DFT results

| formula | space group | system | functional | remark | result |
|---|---|---|---|---|---|
| gas-phase dissociative ionization e⁻ + Ti(OiPr)2 → Ti(OiPr) + OiPr⁺ (rearranged) + 2 e⁻ | - | - | B2GP-PLYP-D3(BJ)//ωB97X-D3(BJ) | not checked against measurements; a ground state's spin is unsure | thermodynamic energy threshold E_thr at 0 K 10.81 eV |
| adsorbate-free AlN(10-10) | - | neutral Zn atom on Al's site, 1.23 nm² cell | r2SCAN+rVV10 | a carrier lies partly on the slab's underside | Bader charge of the Zn atom (in the top atomic layer) 1.11 e; Bader charge of the Zn atom (in the second atomic layer) 1.15 e; Bader charge of the Zn atom (in the third atomic layer) 1.09 e; Bader charge of the Zn atom (in the fourth atomic layer) 1.11 e; Bader charge of the Zn atom (in the sixth atomic layer) 1.12 e |
| a-InGaZnO4 (low density, 5.24 g/cc) | - | O atom (bonded to 2 In and 2 Zn; 2.97 Å from the defect) at an O vacancy holding one H (charge +1; as H on metal; the missing O was bonded to 2 In and 1 Ga; nearest metals In at 2.0 Å, Ga at 2.0 Å, In at 2.1 Å, Ga at 3.0 Å and In at 3.5 Å) | r²SCAN | such values missed their lab check; a learned potential made the glass | ¹⁷O NMR quadrupolar coupling parameter C_Q 2.92 MHz; asymmetry ηQ of the quadrupole coupling tensor 0.54 |
| N adlayer on the Mo(111) surface | - | 1.2 nm² cell | optB88-vdW//rev-vdW-DF2 | the surface itself rearranges; at best metastable in rev-vdW-DF2 | average formation energy per adsorbate at a coverage of 18.3 nm⁻², relative to gas-phase N2 -0.89 eV |
| cubic Nb | Im-3m, No. 229 | hop of a single Si impurity into an adjacent Nb vacancy, 2.86 Å jump with fractional vector 0.5, 0.5, 0.5 | LAK + a wind-force scattering model | the same calculation in r2SCAN missed its lab check; its sign is often wrong in transition metals | electron-wind parameter K = ρZ_wind for I ∥ jump vector, counted negative when the wind drives the atom along the electron flow 73 uOhm cm |
| adsorbed SiCl4 on Si-terminated TaSi2(10-12) | - | - | detailed balance with unit sticking on rev-vdW-DF2 | this method missed its lab check on binding energies | common logarithm of the desorption rate coefficient k_des in s⁻¹ at 200 °C 11.9; common logarithm of the desorption rate coefficient k_des in s⁻¹ at 300 °C 12.5; common logarithm of the desorption rate coefficient k_des in s⁻¹ at 400 °C 12.8 |
| a-SiO2 slab with 4.1 surface OH per nm² | - | reaction [C2H3O2]* + Hf(OiPr)4 → OiPr* + [C2H3O2]Hf(OiPr)3 (Hf(OiPr)4 = tetraisopropoxohafnium) at a full inhibitor layer of acetic acid (bound by AcOH + OH* → C2H3O2* + H2O; 3.4 per nm²), 1.45 nm² cell | r2SCAN+rVV10 | not checked against measurements; an unconfirmed saddle; one patch of a glass that a learned potential made; the slab has a lower form | transition-state level, with the zero of energy at the separated reactants -0.89 eV; activation barrier relative to the adsorbed state 0.77 eV |
| amorphous In2O3 (a-In2O3) | - | In atom (bonded to 6 O; to 5 O without the defect; 2.87 Å from the defect) at interstitial H (charge -1; as a hydroxyl; nearest metals In at 2.7 Å, In at 2.9 Å, In at 2.9 Å, In at 3.0 Å and In at 3.2 Å) | HSE06 on r2SCAN geometries | such values missed their lab check, which had only other elements; a learned potential made the glass; the structure isn't a minimum in HSE06; it may ionize in a larger cell; metals trap two of the electrons, and in HSE06 such forms are almost never as stable as charge +1; includes a lasting rearrangement of the glass; the sign means little, as η is near 1 | ¹¹⁵In C_Q 115 MHz |
| WHOCl3 on W(110) | - | - | rev-vdW-DF2 | some starts fell apart, so it may be short-lived | d_min(W_ads-W_surf) 2.58 Å; shortest interfacial Cl–W bond, adsorbate Cl to surface W 2.51 Å; shortest interfacial H–W bond, adsorbate H to surface W 1.90 Å; shortest interfacial O–W bond, adsorbate O to surface W 2.07 Å; maximum W–Cl bond distance in the adsorbate 2.50 Å; intramolecular W–H bond length of the adsorbed species 1.82 Å |
| amorphous oxide with a metal composition of In:Ga:Zn = 1:1:2 | - | Zn atom (neighbours O at 1.89, 1.92 and 1.94 Å; H at 1.75 Å; nearest metal Ga at 2.92 Å; 1.75 Å from the defect) at an O vacancy holding one H (charge +1; as H on metal; the missing O was bonded to 2 In and 2 Zn; nearest metals Zn at 1.9 Å, In at 2.1 Å, In at 2.5 Å, Zn at 3.0 Å and Ga at 3.4 Å) | HSE06 ΔSCF on r2SCAN geometries | not checked against measurements; a learned potential made the glass; without the cell's charged background, about 0.2 eV higher per unit of positive charge | Zn 2p core-level shift (CLS) from the mean Zn binding energy in the pristine film -0.30 eV |
| vacuum-separated Hf0.5Zr0.5O2 (-111) slab containing 6 cation layers and constructed from the monoclinic structure (space group P21/c) | - | Hf and Zr in alternate planes, bare, doped with 1 Ge for Hf per 44 Å² cell, dopants in the middle layers | one-shot HSE06 on r2SCAN+rVV10 orbitals and geometries | not checked against measurements; the k-mesh can miss a band edge | average ionization potential of the two surfaces 7.58 eV; electron affinity referenced to the mean vacuum level of the two surfaces 2.74 eV; calculated band-gap energy (counting any surface states) 4.85 eV |
| RuCp2 adsorbed on hydroxylated monoclinic HfO2(-111), with 2.3 terminal OH, 2.3 bridging OH and 2.3 H2O per nm² | - | coverage 0.76 per nm², intact | r2SCAN+rVV10 | - | E_def,surf 0.32 eV; deformation energy of the adsorbate 0.03 eV; ΔE_int of the deformed adsorbate and slab -1.16 eV; change in nonlocal dispersion energy on adsorption -0.55 eV |
| reaction cyclo[C(CF3)CHC(CF3)OSiO]* → SiOC(CF3)(CHC(CF3)(O))* on Rh(211) | - | - | harmonic transition-state theory on RPBE//rev-vdW-DF2 | - | decadic logarithm of the forward rate coefficient in s⁻¹ at 200 °C 8.9; decadic logarithm of the forward rate coefficient in s⁻¹ at 300 °C 9.6; decadic logarithm of the forward rate coefficient in s⁻¹ at 400 °C 10.1; log₁₀ of the backward rate constant kb (s⁻¹) at 300 °C 10.5 |
| adsorbate-free CoSi2(111) cut to expose an intact Si-Co-Si sandwich layer | - | C atom (in C3H5O; bonded to O and C, and to Co of the surface) of reacted EtCOOH (split into C3H5O (on Co and Si) and OH (on Si)), coverage 0.91 per nm² | r2SCAN ΔSCF on r2SCAN+rVV10 geometries | its lab check passed, but had no case like this; other products may be lower | C 1s core-electron binding energy (CEBE) from EF on a scale anchored to one measured line 285.05 eV |
| reaction Ir(MeCp)(cod)* + H* → Ir(cod)* + MeCpH* on Ir(111) | - | MeCpH: 1-methylcyclopentadiene, cod: 1,5-cyclooctadiene | rev-vdW-DF2 | this method puts whole depositions too far uphill | energy of reaction with all species adsorbed separately -2.48 eV |
| B3 AlSb | - | Cu_Al defect, charge -2, no free-carrier scattering, 1e20 defects/cm³ | PBEsol (partly with r2SCAN force constants) + T-matrix and Boltzmann transport | the same calculation in r2SCAN missed its lab check on dopants that give free carriers | average defect scattering rate of 0.5 THz phonons from mass contrast alone 0.0079 ns⁻¹; average defect scattering rate of 1 THz phonons from mass contrast alone 0.20 ns⁻¹; average defect scattering rate of 1.5 THz phonons from mass contrast alone 3.9 ns⁻¹; average defect scattering rate of 2 THz phonons from mass contrast alone 6.7 ns⁻¹; average defect scattering rate of 3 THz phonons from mass contrast alone 1.7 ns⁻¹ |